First-principles data

SrInCoO₄ in P6̄, no. 174 by r²SCAN => theoretical lowest unoccupied minus highest occupied band energy on the Brillouin-zone sampling grid (can exceed the band gap, 0 if smaller than 0.1 eV) 0.79 eV
Cr3Ni9O16 in P-4m2 by r²SCAN => theoretical lowest unoccupied minus highest occupied band energy on the Brillouin-zone sampling grid (can exceed the band gap, 0 if smaller than 0.1 eV) 0.00 eV
KPdFeF₅ in Imma, no. 74 by r²SCAN => theoretical lowest unoccupied minus highest occupied band energy on the Brillouin-zone sampling grid (can exceed the band gap, 0 if smaller than 0.1 eV) 0.34 eV
Cs₂Fe₃TiF₁₂ in C2/m, no. 12 by r²SCAN => theoretical lowest unoccupied minus highest occupied band energy on the Brillouin-zone sampling grid (can exceed the band gap, 0 if smaller than 0.1 eV) 0.11 eV
FeZnSi2O6 in C2/c by r²SCAN => theoretical lowest unoccupied minus highest occupied band energy on the Brillouin-zone sampling grid (can exceed the band gap, 0 if smaller than 0.1 eV) 1.01 eV
V10BC9 in P3m1 by PBE => theoretical lowest unoccupied minus highest occupied band energy on the Brillouin-zone sampling grid (can exceed the band gap, 0 if smaller than 0.1 eV) 0.00 eV
Cs₄CdNi₃F₁₂ in R3̄m, no. 166 by r²SCAN => theoretical lowest unoccupied minus highest occupied band energy on the Brillouin-zone sampling grid (can exceed the band gap, 0 if smaller than 0.1 eV) 2.94 eV
MnInAlO₄ in Imma, no. 74 by PBE+U => theoretical lowest unoccupied minus highest occupied band energy on the Brillouin-zone sampling grid (can exceed the band gap, 0 if smaller than 0.1 eV) 1.83 eV
SmNi2Zn2 in P4/nmm by PBE (remark: 4f levels left out) => theoretical lowest unoccupied minus highest occupied band energy on the Brillouin-zone sampling grid (can exceed the band gap, 0 if smaller than 0.1 eV) 0.00 eV
Sm₄MnCd in F4̄3m, no. 216 by PBE (remark: 4f levels left out) => theoretical lowest unoccupied minus highest occupied band energy on the Brillouin-zone sampling grid (can exceed the band gap, 0 if smaller than 0.1 eV) 0.00 eV
KTl₆VO₆ in R3̄m, no. 166 by r²SCAN => theoretical lowest unoccupied minus highest occupied band energy on the Brillouin-zone sampling grid (can exceed the band gap, 0 if smaller than 0.1 eV) 0.75 eV
CaErMn₂O₅ in Pmc2₁, no. 26 by r²SCAN (remark: 4f levels left out) => theoretical lowest unoccupied minus highest occupied band energy on the Brillouin-zone sampling grid (can exceed the band gap, 0 if smaller than 0.1 eV) 0.00 eV
Sm6Co2In in Immm by PBE (remark: 4f levels left out) => theoretical lowest unoccupied minus highest occupied band energy on the Brillouin-zone sampling grid (can exceed the band gap, 0 if smaller than 0.1 eV) 0.00 eV
PbMnSiO4 in Pnma by PBE+U => theoretical lowest unoccupied minus highest occupied band energy on the Brillouin-zone sampling grid (can exceed the band gap, 0 if smaller than 0.1 eV) 2.96 eV
Na₃Mn₂SbO₆ in C2/m, no. 12 by r²SCAN => theoretical lowest unoccupied minus highest occupied band energy on the Brillouin-zone sampling grid (can exceed the band gap, 0 if smaller than 0.1 eV) 1.12 eV
Sr₂Ni₂Sn in C2/c, no. 15 by PBE => theoretical lowest unoccupied minus highest occupied band energy on the Brillouin-zone sampling grid (can exceed the band gap, 0 if smaller than 0.1 eV) 0.00 eV
Gd₂Pt₆Al₃ in R3̄c, no. 167 by PBE+U => theoretical lowest unoccupied minus highest occupied band energy on the Brillouin-zone sampling grid (can exceed the band gap, 0 if smaller than 0.1 eV) 0.00 eV
SmMnS₂Br in Pnma, no. 62 by PBE (remark: 4f levels left out) => theoretical lowest unoccupied minus highest occupied band energy on the Brillouin-zone sampling grid (can exceed the band gap, 0 if smaller than 0.1 eV) 0.83 eV
Cu₂CoInF₇ in Imma, no. 74 by r²SCAN => theoretical lowest unoccupied minus highest occupied band energy on the Brillouin-zone sampling grid (can exceed the band gap, 0 if smaller than 0.1 eV) 0.42 eV
Ho2VPO8 in I-4m2 by PBE+U (remark: 4f levels left out) => theoretical lowest unoccupied minus highest occupied band energy on the Brillouin-zone sampling grid (can exceed the band gap, 0 if smaller than 0.1 eV) 3.01 eV
Ba2Eu3Ge7 in P-62m by PBE+U => theoretical lowest unoccupied minus highest occupied band energy on the Brillouin-zone sampling grid (can exceed the band gap, 0 if smaller than 0.1 eV) 0.00 eV
LiMn₂O₂F₃ in Cmcm, no. 63 by PBE+U => theoretical lowest unoccupied minus highest occupied band energy on the Brillouin-zone sampling grid (can exceed the band gap, 0 if smaller than 0.1 eV) 1.58 eV
Mg₄YMn in Cmcm, no. 63 by PBE => theoretical lowest unoccupied minus highest occupied band energy on the Brillouin-zone sampling grid (can exceed the band gap, 0 if smaller than 0.1 eV) 0.00 eV
Rb2MgFe3F12 in C2/m by PBE+U => theoretical lowest unoccupied minus highest occupied band energy on the Brillouin-zone sampling grid (can exceed the band gap, 0 if smaller than 0.1 eV) 0.00 eV
V₄AuO₁₀ in C2/m, no. 12 by PBE+U => theoretical lowest unoccupied minus highest occupied band energy on the Brillouin-zone sampling grid (can exceed the band gap, 0 if smaller than 0.1 eV) 0.40 eV
Ca₂Fe₃Ge₂ in Pmma, no. 51 by PBE => theoretical lowest unoccupied minus highest occupied band energy on the Brillouin-zone sampling grid (can exceed the band gap, 0 if smaller than 0.1 eV) 0.00 eV
MnRh2O4 in Fd-3m by r²SCAN => theoretical lowest unoccupied minus highest occupied band energy on the Brillouin-zone sampling grid (can exceed the band gap, 0 if smaller than 0.1 eV) 1.35 eV
Ni₂PbBi in Amm2, no. 38 by PBE => theoretical lowest unoccupied minus highest occupied band energy on the Brillouin-zone sampling grid (can exceed the band gap, 0 if smaller than 0.1 eV) 0.00 eV
BaSr₂MnF₁₀ in Cmcm, no. 63 by PBE+U => theoretical lowest unoccupied minus highest occupied band energy on the Brillouin-zone sampling grid (can exceed the band gap, 0 if smaller than 0.1 eV) 0.88 eV
LiCoMnO₃ in P1̄, no. 2 by r²SCAN => theoretical lowest unoccupied minus highest occupied band energy on the Brillouin-zone sampling grid (can exceed the band gap, 0 if smaller than 0.1 eV) 0.25 eV
Rb₂V₂CrO₇ in P4̄2₁m, no. 113 by r²SCAN => theoretical lowest unoccupied minus highest occupied band energy on the Brillouin-zone sampling grid (can exceed the band gap, 0 if smaller than 0.1 eV) 1.25 eV
GdPdSn in Pnma, no. 62 by PBE+U => theoretical lowest unoccupied minus highest occupied band energy on the Brillouin-zone sampling grid (can exceed the band gap, 0 if smaller than 0.1 eV) 0.00 eV